{"compound": "bare (110) face of W", "system": "one impact of a neutral 50 eV Ar atom, normally incident on a substrate at 0 K, aimed 0.1 Å off the outermost tungsten atom, along a line 0.10 Å from top-layer tungsten and 1.48 Å from tungsten 2.1 Å beneath the top, when the projectile experiences its largest force", "method": "RPBE on r2SCAN geometries", "remark": "not checked against measurements; one trajectory, not a mean", "potential energy U, with U = 0 for the slab at rest and the projectile infinitely far away [eV]": 42.75}
{"compound": "Si(100)-(2×1), with one Cl on each dimer atom", "system": "one impact of a neutral 25 eV Ar atom, incident along the normal, on a line that passes 0.51 Å from Cl 1.9 Å above the top and 0.27 Å from Si at the top, slab at 0 K, at the moment of the greatest force on the projectile", "method": "PBEsol on r2SCAN geometries", "remark": "not checked against measurements; one trajectory, not a mean", "potential energy U, with U = 0 for the slab at rest and the projectile infinitely far away [eV]": 11.47}
{"compound": "bare (111) face of Pt", "system": "one impact of a neutral 6.8 eV Xe atom, polar angle of incidence 45°, impact parameters of 1.37 Å and 0.74 Å with respect to two first-layer Pt atoms, surface temperature 0 K, evaluated when the force on the projectile peaks", "method": "RPBE on r2SCAN geometries", "remark": "not checked against measurements; one trajectory, not a mean", "potential energy U, with U = 0 for the slab at rest and the projectile infinitely far away [eV]": 3.40}
{"compound": "graphite(0001) surface", "system": "one impact of a neutral 14 eV Ar atom, polar angle of incidence 60°, impact parameters of 1.62 Å and 0.99 Å with respect to two first-layer C atoms, surface temperature 0 K, evaluated when the force on the projectile peaks", "method": "RPBE on r2SCAN geometries", "remark": "not checked against measurements; one trajectory, not a mean", "potential energy U, with U = 0 for the slab at rest and the projectile infinitely far away [eV]": 2.77}